Calculated properties

Compound, Symmetry, Case, Functional, Remark, Result
a-In-Zn-O (cation ratio In:Zn = 1:1), -, "O atom (bonded to 1 In and 2 Zn; to 2 In and 2 Zn without the defect; 2.84 Å from the defect) at an O vacancy with one H 3.4 Å away (charge -1; as H on metal; the missing O was bonded to 3 In and 1 Zn; the metals nearest to the vacant site are Zn at 1.6 Å, In at 1.9 Å, In at 1.9 Å, In at 2.8 Å and In at 3.4 Å)", HSE06 on r2SCAN geometries, "such values missed their lab check; a learned potential made the glass; it may ionize in a larger cell; metals trap two of the electrons, and in HSE06 such forms are almost never as stable as charge +1", C_Q(¹⁷O) 5.50 MHz
layered hexagonal (held flat) AlN with Be on 4.17% of the cation sites and Si on 4.17% of the cation sites, -, "stress-free, one quasi-random Al44Be2Si2N48 cell", PBEsol, not checked against measurements, a-axis lattice constant 3.276 Å; c lattice parameter 4.152 Å
ordered In₀.₅Ga₀.₅As, -, "recoil event initiated on the indium sublattice, CuAu-ordered zinc blende structure, bonded to 4 As, 144-atom cell at 0 K, kicked about 3° off [-1-1-1], 67° from pointing at a bonded neighbour, on a line that passes 2.1 Å from the As atom 4.3 Å ahead, one trajectory after a recoil of 9.09 eV", PBEsol on r2SCAN geometries, not checked against measurements, E_stored (relaxed defect configuration) 4.10 eV
α-Al2O3, R-3c, "La on Al's site next to Y on Al's site, charge +1, spin 1/2, about C1 symmetry, nucleus: O with 4 Al at 1.82 to 1.98 Å, 2.76 Å from the atom with the most spin", HSE06, -, integrated p spin density inside the atomic PAW sphere 0.017 electrons
amorphous In-Ga oxide (In:Ga = 1:2), -, "In atom (with a share of the trapped electrons; neighbours O at 2.09, 2.18, 2.19 and 2.33 Å; nearest metal Ga at 2.96 Å; 1.95 Å from the defect) at an O vacancy (charge 0; the missing O was bonded to 3 In and 1 Ga; nearest metals Ga at 1.8 Å, In at 2.0 Å, In at 2.0 Å, In at 2.8 Å and In at 3.6 Å)", HSE06 ΔSCF on r2SCAN geometries, not checked against measurements; a learned potential made the glass, In 3d core-level binding energy shift relative to the In average in the defect-free film -0.52 eV
BaTiO3, P4mm, "tetragonal perovskite structure, in tension along [111], other stresses relaxed", r²SCAN, "in r2SCAN the structure is unstable, or nearly so, even before it's strained; the structure may change to another form before the highest stress", interatomic distance of the most elongated Ti-O neighbor pair at 8.4% strain in tension 2.405 Å; interatomic distance of the most elongated Ti-O neighbor pair at 8.8% strain in tension 2.430 Å; interatomic distance of the most elongated Ti-O neighbor pair at 10% strain in tension 2.486 Å; interatomic distance of the most elongated Ti-O neighbor pair at 11.2% strain in tension 2.541 Å; interatomic distance of the most elongated Ti-O neighbor pair at 11.9% strain in tension 2.566 Å; interatomic distance of the most elongated Ti-O neighbor pair at 12.5% strain in tension 2.599 Å
ZrF₄ (amorphous), -, "reaction Zr* + F* + SiBr4(g) → ZrBr* + SiFBr3(g) at a top Zr atom (originally bonded to 6 F), 1.39 nm² cell", r2SCAN+rVV10, not checked against measurements; one site of one small amorphous model, ΔE_rxn for the ligand-uptake step -0.31 eV
"hydroxylated monoclinic HfO2(001), with 7.6 bridging OH per nm²", -, "surface Hf atom (bonded to 6 O, and to F of the adsorbate; 1.0 Å below the adsorbate-free surface's top heavy atom; Hf-O 2.00 to 2.36 Å, Hf-adsorbate F 1.97 Å) beside reacted NF3 (split into NO (with O from the slab, on O) and 3 × F (on Hf)), coverage 0.95 per nm²", HSE06 ΔSCF on r2SCAN+rVV10 geometries, "its lab check passed, but had no case like this; its calibration, in a metal, may not carry over; other products may be lower; less sure for a transition metal in a compound", "Hf 4f7/2 binding energy (referenced to the vacuum level of the adsorbate-free surface, calibrated to one measured line) 21.27 eV"
a-SiO₂ with 4.1 F atoms/nm², -, "etch step (*O)3SiF + COF2(g) → (*O)2SiF2 + *OCOF (COF2 breaking the Si-O back bond), at the Si that starts bonded to F at 1.56, O at 1.61, O at 1.62 and O at 1.64 Å, whose 1.64 Å bond breaks, 1.45 nm² cell", HSE06-D3(BJ)//r2SCAN+rVV10, "one edge is a state of the slab's back; one patch of a glass that a learned potential made; one site of one small amorphous model; the surface is metastable, as it has a lower form", "computed initial thin-slab band gap including surface states 7.63 eV; highest occupied level of the slab relative to the vacuum level before reaction -9.82 eV; position of the slab's lowest empty level prior to reaction, with the vacuum level set to zero -2.19 eV; computed electronic gap of the thin slab model at the TS geometry, counting surface states 7.66 eV; computed gap between the highest occupied and lowest unoccupied levels of the thin slab with adsorbed products, including surface states 7.72 eV"
α-Ga2O3 (R-3c) with Cl on 2.08% of the O sites (1.3×10²¹ cm⁻³), -, "periodic array of neutral dopants, at the undoped r2SCAN lattice, site symmetry 2", r²SCAN, not checked against measurements, mean nearest-neighbour distance of chlorine 2.292 Å; shortest Cl nearest-neighbor distance 2.213 Å; maximum nearest-neighbour distance of Cl 2.372 Å; Cl off-center displacement 0.17 Å; average first-shell distance around the replaced atom in the undoped lattice 1.999 Å
zinc-blende aluminium arsenide, "F4̄3m, cubic", "V_Al, net spin 3 μB at charge 0 and 2 μB at charge -1", HISS, the spin is unsure; such values missed their lab check, "energy released on relaxing charge state 0 from the equilibrium geometry of charge state -1 to its own 0.30 eV; electron–phonon coupling strength (Huang–Rhys factor) in charge state 0, from the geometry of charge state -1 24; effective phonon frequency ħΩ for charge state 0 in the 0/-1 configuration coordinate diagram 11 meV; energy released on relaxing charge state -1 from the equilibrium geometry of charge state 0 to its own 0.38 eV; electron–phonon coupling strength (Huang–Rhys factor) in charge state -1, from the geometry of charge state 0 24; effective phonon frequency ħΩ for charge state -1 in the 0/-1 configuration coordinate diagram 15 meV"
amorphous In-Ga-Zn oxide (In:Ga:Zn = 1:1:4), -, "Zn atom (bonded to 5 O at 1.98 to 2.34 Å), defect-free, quenched sample 5", r²SCAN, such values missed their lab check; a learned potential made the glass, C_Q(⁶⁷Zn) 28.9 MHz; quadrupole asymmetry parameter η 0.48
H-terminated Ge(111) (one H per top Ge atom) with 3.2 H per nm² additionally adsorbed, -, 1.25 nm² cell, r2SCAN+rVV10, "a rebuilt layer, which a real surface needn't reach", "N_broken (back bonds, per cell) 3"
gaseous FeF(CO)3, -, name: tricarbonylfluoroiron, binary-encounter-Bethe (BEB) theory on G0W0 levels//ωB97X-D3(BJ), not checked against measurements; a ground state's spin is unsure, "k_ion (Maxwellian electrons, kBT = 2 eV) 3.3e-16 m³/s; k_ion (Maxwellian electrons, kBT = 3 eV) 2.2e-15 m³/s; k_ion (Maxwellian electrons, kBT = 5 eV) 1.4e-14 m³/s; k_ion (Maxwellian electrons, kBT = 10 eV) 7.7e-14 m³/s"
reaction MoCl4(g) + 6 Si2Cl6(g) → MoSi2(s) + 10 SiCl4(g), -, -, CCSD(T) with measured sublimation enthalpies and rev-vdW-DF2's formation energy of the solid, -, ΔHr at 298 K -6.38 eV
Ru(CO)₄/RuAl(110) with mixed Al/Ru termination, -, -, optB88-vdW//rev-vdW-DF2, the same calculation in rev-vdW-DF2 missed its lab check on binding energies; a bond is so stretched that an adsorbate may be little more than its pieces; a ligand is bound by another atom than usual, harmonic free energy of adsorption at 10 Pa and 200 °C -3.39 eV; harmonic free energy of adsorption at 10 Pa and 300 °C -3.05 eV; harmonic free energy of adsorption at 10 Pa and 400 °C -2.71 eV
"HCl adsorbed on CsCl-type RuSi(110), Ru/Si termination, Cl precoverage 8.2 nm⁻²", -, 0.97 nm² cell, optB88-vdW//rev-vdW-DF2, the same calculation in rev-vdW-DF2 missed its lab check on clean surfaces; the surface itself rearranges; the layer has a lower arrangement that the search missed; the search may have missed a lower arrangement of the layer, adsorption energy ΔE_ads (exothermic negative) -0.31 eV
amorphous In-Ga-Zn oxide (In:Ga:Zn = 2:3:1), -, "O atom (bonded to 1 In and 2 Ga; to 3 Ga without the defect; 1.45 Å from the defect) at an O vacancy (charge +2; the missing O was bonded to 1 In and 2 Ga; nearest metals In at 1.9 Å, Ga at 2.5 Å, Ga at 2.6 Å, Ga at 3.0 Å and Ga at 3.3 Å)", r²SCAN, "not checked against measurements; a learned potential made the glass; without the cell's charged background, about 0.2 eV higher per unit of positive charge; with the core hole its sign may differ", "initial-state chemical shift of the O 1s binding energy from its mean in the defect-free film 0.32 eV; O 1s binding energy shift without final-state effects, relative to the same atom in the absence of the defect -0.23 eV"
single Au adatom on Cu(100) with both in-plane lattice constants reduced by 3%, -, -, r2SCAN+rVV10, -, energy change on exchange with a surface atom 0.337 eV
Ti2AlN, P63/mmc, Ga on Ti's site, optB86b-vdW on r2SCAN geometries, not checked against measurements, dissolution energy of Ga with elemental bulk Ga and Ti as reference states 3.13 eV
wurtzite GaN, P63mc, "B on Ga's site next to interstitial Li, charge +1, Cs symmetry, atom: the defect's B, with 4 N and 1 Li as neighbours", r²SCAN, -, largest wavenumber from the one-atom partial Hessian (rest of the lattice frozen) 754 cm⁻¹; second-highest vibrational wavenumber from the single-atom partial Hessian (all other atoms frozen) 575 cm⁻¹; lowest vibrational wavenumber from the single-atom partial Hessian (all other atoms frozen) 504 cm⁻¹
zirconium boride, "P6/mmm, hexagonal", Ga_B, PBEsol on r2SCAN geometries, not checked against measurements; may not be converged with the cell's size, dissolution energy of Ga with elemental bulk Ga and B as reference states 2.85 eV
adsorbate-free Ru(0001), -, "one impact of a neutral 15 eV Ar atom, incident along the normal, on a line that passes 0.77 Å from Ru at the top and 1.30 Å from Ru 2.0 Å below the top, slab at 0 K, depths below the host's highest atom, negative above it", r2SCAN molecular dynamics, "one trajectory, not a mean", ΔPE at 1.3 fs -0.03 eV; ΔPE at 8.9 fs -0.02 eV; ΔPE at 16.6 fs 0.15 eV; ΔPE at 24.3 fs 1.25 eV; ΔPE at 35.2 fs 10.05 eV; ΔPE at 52.2 fs 5.39 eV
bare Mo(110), -, "band of the antisymmetric C-H stretch of CH3 bonded to Si (2 modes per cell) at the reacting site before the step Cl* + SiMe3* → SiMe3Cl (earlier: SiMe3Cl dissociates at its bond to Cl), 1.1 nm² cell", rev-vdW-DF2, not checked against measurements, IR intensity per cell with the field normal to the surface 3.3 km/mol